First-principles data

[r2SCAN meta-GGA] Ba3Al12Se20 (space group #31), (010) face (remark: on (010), with the saddle 0.45 eV below the gas): barrier to splitting gaseous NH3 in r2SCAN = 0.00 eV
[r2SCAN meta-GGA] CaSn (space group #63), (010) face (remark: on (010), nearest to Ca and Sn): barrier to splitting gaseous NH3 in r2SCAN = 0.55 eV, barrier to splitting adsorbed NH3 in r2SCAN = 1.33 eV, transition-state energy for splitting NH3 in r2SCAN = 0.55 eV
[r2SCAN meta-GGA] CeSiO (space group #63), (130) face (remark: on (130), N next to Ce, H to Ce and Si): barrier to splitting gaseous NH3 in r2SCAN = 0.00 eV, barrier to splitting adsorbed NH3 in r2SCAN = 0.87 eV, transition-state energy for splitting NH3 in r2SCAN = 0 eV, energy of NH3's fragments side by side in r2SCAN = -0.85 eV
[r2SCAN meta-GGA] Sc5As3Se2 (space group P-3m1), (10-12) surface (remark: on (10−12), with the saddle 0.22 eV below the gas): barrier to splitting gaseous NH3 in r2SCAN = 0.00 eV
[r2SCAN meta-GGA] La3Cu3Sb4 (space group #220), (110) face (remark: on (110), N next to Cu and La, H to La and Sb): barrier to splitting gaseous NH3 in r2SCAN = 0.07 eV, barrier to splitting adsorbed NH3 in r2SCAN = 1.09 eV, transition-state energy for splitting NH3 in r2SCAN = 0.07 eV, energy of NH3's fragments side by side in r2SCAN = -0.74 eV
[r2SCAN meta-GGA] BaAlGe (space group #187), (10-11) face (remark: on the Ge side of (10−11), nearest to Ba and Ge): barrier to splitting gaseous NH3 in r2SCAN = 0.25 eV, barrier to splitting adsorbed NH3 in r2SCAN = 0.92 eV, transition-state energy for splitting NH3 in r2SCAN = 0.25 eV, energy of NH3's fragments side by side in r2SCAN = -0.60 eV
[r2SCAN meta-GGA] ThNiAuGaAl (space group #129), (112) face (remark: on (112), with the saddle 0.27 eV below the gas): barrier to splitting gaseous NH3 in r2SCAN = 0.00 eV
[r2SCAN meta-GGA] La2HfN3 (space group #164), (10-12) face (remark: on (10−12), with the saddle 0.41 eV below the gas): barrier to splitting gaseous NH3 in r2SCAN = 0.00 eV
[r2SCAN meta-GGA] LiSn3 (space group #166), (0001) face (remark: on (0001), N next to Li, H to Li and Sn): barrier to splitting gaseous NH3 in r2SCAN = 0.36 eV, barrier to splitting adsorbed NH3 in r2SCAN = 1.12 eV, transition-state energy for splitting NH3 in r2SCAN = 0.36 eV, energy of NH3's fragments side by side in r2SCAN = -0.46 eV
[r2SCAN meta-GGA] Y15Ga3TeS11 (space group #1), (11-3) face (remark: on the first side of (11−3), with the saddle 0.17 eV below the gas): barrier to splitting gaseous NH3 in r2SCAN = 0.00 eV
[r2SCAN meta-GGA] Mo6Se7 (space group #146), (10-11) face (remark: on the first side of (10−11), with the saddle 0.43 eV below the gas): barrier to splitting gaseous NH3 in r2SCAN = 0.00 eV
[r2SCAN meta-GGA] La3Te3S (space group R3c), (02-21) surface (remark: on the first side of (02−21), next to La): barrier to splitting gaseous NH3 in r2SCAN = 0.08 eV, barrier to splitting adsorbed NH3 in r2SCAN = 1.02 eV, transition-state energy for splitting NH3 in r2SCAN = 0.08 eV, energy of NH3's fragments side by side in r2SCAN = -1.57 eV
[r2SCAN meta-GGA] UZr3C4 (space group I4/mmm), (100) surface (remark: on (100), with the saddle 0.10 eV below the gas): barrier to splitting gaseous NH3 in r2SCAN = 0.00 eV
[r2SCAN meta-GGA] ordered Ba2Sn0.5Ge0.5 (space group #11), (100) face (remark: on (100), N next to Ba, H to Ba and Ge): barrier to splitting gaseous NH3 in r2SCAN = 0.00 eV, barrier to splitting adsorbed NH3 in r2SCAN = 0.60 eV, transition-state energy for splitting NH3 in r2SCAN = 0 eV
[r2SCAN meta-GGA] LuBi (space group #194), (10-10) face (remark: on (10−10), with the saddle 0.19 eV below the gas): barrier to splitting gaseous NH3 in r2SCAN = 0.00 eV
[r2SCAN meta-GGA] Sm2HfN3 (space group #164), (10-12) face (remark: on (10−12), with the saddle 0.32 eV below the gas): barrier to splitting gaseous NH3 in r2SCAN = 0.00 eV
[r2SCAN meta-GGA] Ca2VN3 (space group #15), (010) face (remark: on (010), with the saddle 0.60 eV below the gas): barrier to splitting gaseous NH3 in r2SCAN = 0.00 eV
[r2SCAN meta-GGA] YNi4Ge (space group #65), (010) face (remark: on the Ni side of (010), with the saddle 0.08 eV below the gas): barrier to splitting gaseous NH3 in r2SCAN = 0.00 eV
[r2SCAN meta-GGA] Ca4GaGe (space group #123), (101) face (remark: on (101), N next to Ca, H to Ca and Ga): barrier to splitting gaseous NH3 in r2SCAN = 0.11 eV, barrier to splitting adsorbed NH3 in r2SCAN = 0.89 eV, transition-state energy for splitting NH3 in r2SCAN = 0.11 eV, energy of NH3's fragments side by side in r2SCAN = -1.22 eV
[r2SCAN meta-GGA] Y3GaS2 (space group #71), (001) face (remark: on (001), N next to Y, H to Ga and Y): barrier to splitting gaseous NH3 in r2SCAN = 0.02 eV, barrier to splitting adsorbed NH3 in r2SCAN = 1.00 eV, transition-state energy for splitting NH3 in r2SCAN = 0.02 eV, energy of NH3's fragments side by side in r2SCAN = -0.77 eV
[r2SCAN meta-GGA] HoNi4In (space group P63mc), (10-10) surface (remark: on (10−10), with the saddle 0.40 eV below the gas): barrier to splitting gaseous NH3 in r2SCAN = 0.00 eV
[r2SCAN meta-GGA] PrCoSn2 (space group P21/m), (100) surface (remark: on (100), N next to Pr, H to Pr and Sn): barrier to splitting gaseous NH3 in r2SCAN = 0.21 eV, barrier to splitting adsorbed NH3 in r2SCAN = 1.09 eV, transition-state energy for splitting NH3 in r2SCAN = 0.21 eV, energy of NH3's fragments side by side in r2SCAN = -0.66 eV
[r2SCAN meta-GGA] Sc6As5Se (space group R3m), (01-18) surface (remark: on the ScAs side of (01−18), with the saddle 0.44 eV below the gas): barrier to splitting gaseous NH3 in r2SCAN = 0.00 eV
[r2SCAN meta-GGA] CrB-type YSi (space group Cmcm), (111) surface (remark: on (111), with the saddle 0.06 eV below the gas): barrier to splitting gaseous NH3 in r2SCAN = 0.00 eV